## monoclinic ZnWO₄, Se dopant on a W site, 1 in 4
hybrid DFT (HSE06) results
computed largest energy gap near the Fermi level: 3.766 eV
computed gap between the highest occupied and lowest unoccupied levels: 3.766 eV

## (112̄0) hexagonal ordered W₀.₅Mo₀.₅Ge surface (space group #187), 11.1 Å film
hybrid DFT (HSE06) results
electronic density of states near the Fermi level (within about 0.2 eV): 0.261 states/eV per atom

## NbSiSb (space group P4/nmm)
r2SCAN+SOC results
enthalpy of formation: -0.46 eV atom⁻¹

## tetragonal hafnium cobalt arsenide (HfCo₄As₂) (space group #136), Ga dopant on an As site, 1 in 8
DFT (r2SCAN) results
substitution energy: 0.53 eV

## SrPbCuO2F2 (space group Cmcm)
hybrid DFT (HSE06) results
electronic density of states near the Fermi level (within about 0.4 eV): 0.091 states/eV per atom

## orthorhombic La-Ru-Au compound La₅Ru₂Au (space group #69), neutral Au on the Ru site, 32-atom cell, from the pure elements
DFT-PBEsol results
ΔE_f: -0.67 eV

## tetragonal Ti-Mo-Al compound Ti₂MoAl₅ (space group #123), Zr dopant on a Ti site (site 2 of 2), 1 in 8
DFT-PBEsol results
substitution energy: 0.09 eV

## triclinic Nb-Ru-Ir compound Nb₄Ru₅Ir (space group #2), neutral Nb vacancy (12-fold site), 30-atom cell, from the pure elements
PET-OMAD-S (machine-learned potential) results
ΔE_f: 3.18 eV